First-principles data

According to r²SCAN, CaZr(AsO4)(PO4) (I-4m2) has a net magnetization of 0.00 μB/atom.

According to r2SCAN+rVV10, FeTaW6Se16 (Amm2) (remark: the magnetic order is undecided) has a net magnetization of 0.04 μB/atom.

At the r2SCAN+U level, Ba15BiCu8W8O48 (P1) (remark: the magnetic order is undecided) shows a net magnetization of 0.09 μB/atom.

At the r²SCAN level, Zn4B6O13 (I-43m) shows a net magnetization of 0.00 μB/atom.

At the r²SCAN level, cubic Ca3N2 shows a net magnetization of 0.00 μB/atom.

According to r2SCAN+rVV10, LiPrO2 (P21/c) (remark: 4f moments left out) has a net magnetization of 0.00 μB/atom.

At the r2SCAN+rVV10 level, PtTlPb (P4/mbm) shows a net magnetization of 0.00 μB/atom.

According to r²SCAN, Mg2HfTi2CN4 (Immm) has a net magnetization of 0.00 μB/atom.

At the r2SCAN+D4 level, HfS2 (P63mc) shows a net magnetization of 0.00 μB/atom.

At the r2SCAN+rVV10 level, Ca2AuN (Cmcm) shows a net magnetization of 0.00 μB/atom.

According to r²SCAN, PdTlPb (Fmmm) has a net magnetization of 0.00 μB/atom.

At the HSE06 level, ZnAlAsS (R3m) shows a net magnetization of 0.00 μB/atom.

At the r2SCAN+rVV10 level, Sc6Sn7Cl32 (P-3) shows a net magnetization of 0.00 μB/atom.

According to r²SCAN, Al3O3(PO4) (R3m) has a net magnetization of 0.00 μB/atom.

At the LDA level, Y2Mg2Ni (I4/mmm) shows a net magnetization of 0.00 μB/atom.

According to r²SCAN, Ba12Lu22AgScO48 (Pm) has a net magnetization of 0.00 μB/atom.